Simulation summary

Within DFT (r2SCAN), a C substitutional on O (C_O) in ferroelectric orthorhombic HfO2 (charge state -2, 4-fold coordinated O site, C1 symmetry) is found to have an average C–Hf bond length over 4 bonds to the defect C of 2.104 Å and a total spin magnetic moment of 0 μ_B.
Within DD-r2SCAN, Si on Al's site next to a vacancy of As in zinc-blende AlAs (space group F-43m) (in its lowest form at each charge) (remark: the pair may not be bound; not checked against measurements) is found to have a (0/2+) charge transition level above the VBM of 1.02 eV, a d(ET − EV)/dp, +2/0 level of -68 meV/GPa and a d[EC − ε(+2/0)]/dP of 50 meV/GPa.
Within DFT (r2SCAN), a Zn atom (neighbours O at 1.84, 1.91 and 1.92 Å; nearest metal Zn at 2.98 Å; 2.73 Å from the defect) at interstitial H (charge +1; as a hydroxyl; nearest metals Zn at 2.4 Å, In at 2.5 Å, Zn at 2.5 Å, In at 2.6 Å and Zn at 2.7 Å) in a-In–Ga–Zn–O with cation ratio In:Ga:Zn = 1:1:4 (remark: not checked against measurements; a learned potential made the glass; includes a lasting rearrangement of the glass; without the cell's charged background, about 0.2 eV higher per unit of positive charge; with the core hole its sign may differ) is found to have an initial-state Zn 1s core-level binding energy shift relative to the Zn average in the defect-free film of 0.52 eV and a Zn 1s binding energy shift in the initial-state approximation, relative to the same atom without the defect of 0.34 eV.
Within binary-encounter-Bethe (BEB) theory on G0W0 levels//ωB97X-D3(BJ), gaseous BMe2(Me-amd) (name: (N,N'-dimethylacetamidinato)dimethylborane) (remark: this method missed its lab check) is found to have a maximum total electron-impact ionization cross section of 24.6 Å².
Within hybrid DFT (HSE06), O-vacancy defect near the interface between HfSiO4 and Si(001) (interface 2 (lower Si (001) face vs. HfSiO4), 0.7 Å into a-HfSiO4, site with bonds to 2 Hf and 1 Si) (remark: one site in one model; one charge is only metastable; this method missed its lab check) is found to have a thermodynamic charge-state transition energy (+1/0) from the top of the silicon valence band of -0.12 eV, a separation of the Si conduction-band bottom from the +1/0 charge-state transition level, E_CBM − ε of 1.25 eV, a Fermi level above the amorphous HfSiO4 VBM at which charge states +1 and 0 have equal formation energy of 3.20 eV and a depth of the (+1/0) defect level below the conduction band edge of amorphous HfSiO4 of 2.70 eV.
Within r2SCAN+rVV10, one Kr atom in amorphous-phase Sc2O3 (at one cell's bottleneck, in a ring of 5 Sc and 5 O atoms, centred 1.99 Å from the nearest atom of the undisturbed glass, closest contact Kr to O 2.43 Å, at the transition state) (remark: a learned potential made the glass; bonds of the glass change; a lower path may be missing) is found to have a rigid-host harmonic ω_max of the guest of 250 cm-1 and an ω_harm of the guest (2nd highest mode, fixed host) of 220 cm-1.
Within HSE06 on r2SCAN geometries, an O atom (bonded to 3 In and 1 Zn at 1.95 to 2.25 Å) in a-In–Ga–Zn–O with cation ratio In:Ga:Zn = 4:1:1 (pristine, quenched model 5) (remark: such values missed their lab check; a learned potential made the glass) is found to have a ¹⁷O quadrupole coupling constant (C_Q) of 4.67 MHz.
Within DFT (r2SCAN), an O atom (bonded to 3 In and 1 Zn; 2.64 Å from the defect) at interstitial H (charge +1; as a hydroxyl; nearest metals Zn at 2.4 Å, Ga at 2.6 Å, Zn at 2.6 Å, Zn at 2.7 Å and In at 2.8 Å) in a-In–Ga–Zn–O with cation ratio In:Ga:Zn = 5:1:6 (remark: not checked against measurements; a learned potential made the glass; without the cell's charged background, about 0.2 eV higher per unit of positive charge; with the core hole its sign may differ) is found to have an initial-state O 1s core-level binding energy shift relative to the O average in the defect-free film of 0.22 eV and an O 1s binding energy shift in the initial-state approximation, relative to the same atom without the defect of 0.06 eV.
Within r2SCAN-D4//rev-vdW-DF2, solid Cd(C12H28NP2Te2)2 (C12H28NP2Te2 has SMILES CC(C)P(=[Te])(N=P([Te-])(C(C)C)C(C)C)C(C)C) (molecular crystal, SG P-1, 4 f.u./primitive cell) (remark: the same calculation in rev-vdW-DF2 missed its lab check on differences between like compounds) is found to have an electronic energy change on sublimation (no vibrational terms) of 189.7 kJ mol⁻¹, a heat of sublimation at 298 K (approximated as static energy − 2RT) of 184.7 kJ mol⁻¹ and a D4 dispersion correction to the static sublimation energy of 129.4 kJ mol⁻¹.
Within DFT (r2SCAN), an O atom (bonded to 1 In and 3 Zn; 3.17 Å from the defect) at an O vacancy holding two H (charge 0; as two H on metals; the missing O was bonded to 3 In and 1 Zn; nearest metals In at 2.0 Å, In at 2.1 Å, Zn at 2.5 Å, In at 2.6 Å and Zn at 3.2 Å) in a-In–Ga–Zn–O with cation ratio In:Ga:Zn = 2:1:3 (remark: not checked against measurements; a learned potential made the glass; with the core hole its sign may differ) is found to have an initial-state O 1s core-level binding energy shift relative to the O average in the defect-free film of -0.08 eV and an O 1s binding energy shift in the initial-state approximation, relative to the same atom without the defect of 0.06 eV.
The reaction YCl3* + TMEDA(g) → YCl3(TMEDA)* (TMEDA = tetramethylethylenediamine) at a top Y atom (originally bonded to 5 O) on bare bixbyite Y2O3(111) (1.94 nm² cell) was studied in HSE06-D3(BJ)//r2SCAN+rVV10 (remark: not checked against measurements; a state may be metastable), where its ligand-uptake reaction energy equals -0.78 eV.
Interstitial Ir in wurtzite GaN (space group P63mc) (charge 0, spin 1/2, about Cs symmetry, nucleus: N with 3 Ga at 1.88 to 2.02 Å and 1 Ir at 1.99 Å, 1.99 Å from the atom with the most spin, mean of 2 alike) was studied in hybrid DFT (HSE06), where its nitrogen-14 hyperfine interaction tensor eigenvalue closest to zero equals -1.83 MHz, its principal component of A(¹⁴N) with the second-largest magnitude equals -2.15 MHz, its principal ¹⁴N hyperfine coupling constant of largest magnitude equals 27.7 MHz and its core-polarization contribution to the ¹⁴N isotropic hyperfine coupling constant equals -9.70 MHz.